Compound & Case & Theory & Remark & Result \\
\hline
amorphous In-Ga-Zn-O (In:Ga:Zn = 4:2:3) & O atom (bonded to 2 In and 1 Zn; 3.38 Å from the defect) at an O vacancy holding one H (charge -1; as H on metal; the missing O was bonded to 3 In; nearest metals In at 1.4 Å, In at 2.1 Å, In at 2.3 Å, Zn at 2.9 Å and Zn at 3.3 Å) & HSE06 on r2SCAN geometries & such values missed their lab check; a learned potential made the glass; it may ionize in a larger cell; metals trap two of the electrons, and in HSE06 such forms are almost never as stable as charge +1 & ¹⁷O quadrupolar coupling constant C_Q 5.09 MHz \\
amorphous In-Ga-Zn-O (In:Ga:Zn = 2:3:1) & O atom (bonded to 1 In and 2 Ga at 1.82 to 2.25 Å), defect-free, quenched sample 2 & LAK on r2SCAN geometries & such values missed their lab check; a learned potential made the glass & ¹⁷O quadrupolar coupling constant C_Q 5.84 MHz \\
amorphous In-Ga-Zn-O (In:Ga:Zn = 5:1:3) & O atom (bonded to 2 In, 1 Ga and 1 Zn; 3.07 Å from the defect) at an O vacancy holding one H (charge -1; as H on metal; the missing O was bonded to 2 In, 1 Ga and 1 Zn; nearest metals In at 1.8 Å, In at 1.9 Å, In at 2.7 Å, In at 3.3 Å and Ga at 3.6 Å) & HSE06 on r2SCAN geometries & such values missed their lab check; a learned potential made the glass; it may ionize in a larger cell; metals trap two of the electrons, and in HSE06 such forms are almost never as stable as charge +1 & ¹⁷O quadrupolar coupling constant C_Q -3.68 MHz \\
amorphous In-Ga-Zn oxide (In:Ga:Zn = 3:1:2) & O atom (bonded to 2 Ga and 1 Zn at 1.82 to 1.94 Å), defect-free, quenched sample 1 & HSE06 on r2SCAN geometries & such values missed their lab check; a learned potential made the glass & ¹⁷O quadrupolar coupling constant C_Q 6.08 MHz \\
amorphous InGaZnO4 with a low mass density of 4.75 g cm⁻³ & O atom (bonded to 2 In, 1 Ga and 1 Zn at 1.88 to 2.25 Å), defect-free, quenched sample 7 & DFT-r2SCAN & such values missed their lab check; a learned potential made the glass & ¹⁷O quadrupolar coupling constant C_Q -2.05 MHz; asymmetry parameter η of the electric field gradient tensor 0.63 \\
amorphous In-Ga-Zn oxide (In:Ga:Zn = 2:1:3) & O atom (bonded to 2 In and 1 Zn; 2.67 Å from the defect) at interstitial H (charge -1; as a hydroxyl; nearest metals In at 2.5 Å, Zn at 2.7 Å, In at 2.8 Å, In at 2.8 Å and In at 3.1 Å) & LAK on r2SCAN geometries & such values missed their lab check; a learned potential made the glass; it may ionize in a larger cell; metals trap two of the electrons, and in HSE06 such forms are almost never as stable as charge +1; includes a lasting rearrangement of the glass & ¹⁷O quadrupolar coupling constant C_Q 4.97 MHz \\
amorphous In-Zn oxide (In:Zn = 2:1) & O atom (bonded to 3 In and 1 Zn; to 2 In and 1 Zn without the defect; 3.38 Å from the defect) at interstitial H (charge +1; as a hydroxyl; nearest metals In at 2.6 Å, Zn at 2.6 Å, In at 2.7 Å, In at 3.1 Å and In at 3.2 Å) & HSE06 on r2SCAN geometries & such values missed their lab check; a learned potential made the glass; includes a lasting rearrangement of the glass & ¹⁷O quadrupolar coupling constant C_Q -3.30 MHz \\
amorphous In-Ga oxide (In:Ga = 1:1) & O atom (bonded to 2 In and 1 Ga; 2.76 Å from the defect) at an O vacancy holding two H (charge +2; as one H on metal and a hydroxyl; the missing O was bonded to 1 In and 2 Ga; nearest metals Ga at 1.8 Å, Ga at 1.9 Å, In at 2.4 Å, Ga at 3.4 Å and In at 3.8 Å) & DFT-r2SCAN & such values missed their lab check; a learned potential made the glass & ¹⁷O quadrupolar coupling constant C_Q 3.59 MHz; asymmetry parameter η of the electric field gradient tensor 0.53 \\
amorphous ternary oxide containing indium and zinc in a mole ratio of 1 to 3 & O atom (bonded to 4 Zn; to 1 In and 3 Zn without the defect; 2.98 Å from the defect) at an O vacancy holding one H (charge +1; as H on metal; the missing O was bonded to 1 In and 3 Zn; nearest metals In at 1.9 Å, Zn at 2.0 Å, Zn at 2.0 Å, Zn at 2.3 Å and Zn at 3.4 Å) & HSE06 on r2SCAN geometries & such values missed their lab check; a learned potential made the glass; includes a lasting rearrangement of the glass & ¹⁷O quadrupolar coupling constant C_Q -2.93 MHz \\
amorphous ternary oxide containing indium and gallium in a mole ratio of 1 to 5 & O atom (bonded to 1 In and 2 Ga; 3.24 Å from the defect) at interstitial H (charge +1; as a hydroxyl; nearest metals Ga at 2.4 Å, Ga at 2.5 Å, In at 2.5 Å, Ga at 2.8 Å and Ga at 2.9 Å) & HSE06 on r2SCAN geometries & such values missed their lab check; a learned potential made the glass & ¹⁷O quadrupolar coupling constant C_Q 5.29 MHz \\
amorphous ternary oxide containing indium and zinc in a mole ratio of 1 to 1 & O atom (bonded to 4 In; 3.85 Å from the defect) at interstitial H (charge -1; as H on metal; nearest metals In at 1.7 Å, In at 1.9 Å, In at 2.7 Å, In at 2.8 Å and In at 3.4 Å) & HSE06 on r2SCAN geometries & such values missed their lab check; a learned potential made the glass; usually not the lowest form at this charge & ¹⁷O quadrupolar coupling constant C_Q -1.62 MHz \\
amorphous In-Ga-Zn-O (In:Ga:Zn = 1:2:1) & O atom (bonded to 1 In and 2 Ga; 3.74 Å from the defect) at an O vacancy (charge +2; the missing O was bonded to 1 In and 2 Ga; nearest metals Ga at 2.0 Å, In at 2.4 Å, Ga at 2.6 Å, Zn at 2.6 Å and In at 3.2 Å) & DFT-r2SCAN & such values missed their lab check; a learned potential made the glass; includes a lasting rearrangement of the glass & ¹⁷O quadrupolar coupling constant C_Q 6.14 MHz; asymmetry parameter η of the electric field gradient tensor 0.31 \\
amorphous In-Ga-Zn-O (In:Ga:Zn = 1:3:6) & O atom (bonded to 1 Ga and 2 Zn at 1.80 to 1.96 Å), defect-free, quenched sample 1 & r2SCAN with semicore states & such values missed their lab check; a learned potential made the glass & ¹⁷O quadrupolar coupling constant C_Q 4.49 MHz \\
amorphous In-Ga-Zn-O (In:Ga:Zn = 2:1:1) & O atom (bonded to 1 In and 2 Ga; 1.68 Å from the defect) at an O vacancy holding two H (charge +2; as one H on metal and a hydroxyl; the missing O was bonded to 1 In, 1 Ga and 2 Zn; nearest metals In at 1.8 Å, Zn at 2.0 Å, Zn at 2.2 Å, Ga at 2.4 Å and Zn at 3.6 Å) & LAK on r2SCAN geometries & such values missed their lab check; a learned potential made the glass & ¹⁷O quadrupolar coupling constant C_Q -3.44 MHz \\
amorphous In-Ga-Zn-O (In:Ga:Zn = 1:1:2) & O atom (bonded to 1 In, 1 Ga and 2 Zn; to 1 In, 1 Ga and 1 Zn without the defect; 3.55 Å from the defect) at interstitial H (charge -1; as H on metal; nearest metals Zn at 1.7 Å, Ga at 1.7 Å, Zn at 2.9 Å, Zn at 3.0 Å and In at 3.3 Å) & LAK on r2SCAN geometries & such values missed their lab check; a learned potential made the glass; usually not the lowest form at this charge; includes a lasting rearrangement of the glass & ¹⁷O quadrupolar coupling constant C_Q 2.42 MHz \\
amorphous Ga-Zn oxide (Ga:Zn = 2:1) & O atom (bonded to 2 Ga; 2.91 Å from the defect) at an O vacancy holding one H (charge -1; as H on metal; the missing O was bonded to 3 Ga; nearest metals Ga at 1.8 Å, Ga at 2.4 Å, Ga at 2.5 Å, Ga at 2.6 Å and Zn at 3.0 Å) & HSE06 on r2SCAN geometries & such values missed their lab check; a learned potential made the glass; metals trap two of the electrons, and in HSE06 such forms are almost never as stable as charge +1 & ¹⁷O quadrupolar coupling constant C_Q -5.37 MHz \\